Task: estimate the LAK on r2SCAN geometries result for an O atom (bonded to 2 Ga and 1 Zn; 2.22 Å from the defect) at interstitial H (charge -1; as a hydroxyl; nearest metals In at 2.7 Å, In at 2.8 Å, In at 2.8 Å, Ga at 2.8 Å and Ga at 2.9 Å) in amorphous InGaZnO4 of low density (4.75 g/cm³) (remark: such values missed their lab check; a learned potential made the glass; it may ionize in a larger cell; metals trap two of the electrons, and in HSE06 such forms are almost never as stable as charge +1; includes a lasting rearrangement of the glass).
Answer: ¹⁷O NMR quadrupolar coupling parameter C_Q 4.73 MHz